Calculated properties

* amorphous InGaZnO4, O atom (bonded to 2 In, 1 Ga and 1 Zn; 3.22 Å from the defect) at interstitial H (charge -1; as H on metal; nearest metals Zn at 1.6 Å, Ga at 1.8 Å, Ga at 2.7 Å, In at 3.1 Å and Ga at 3.3 Å): r²SCAN (remark: not checked against measurements; a learned potential made the glass; usually not the lowest form at this charge; without the cell's charged background, about 0.2 eV higher per unit of positive charge; with the core hole its sign may differ) initial-state O 1s binding-energy shift (relative to its element's mean in the defect-free film) 0.16 eV, initial-state O 1s binding-energy shift (relative to the same atom without the defect) -0.09 eV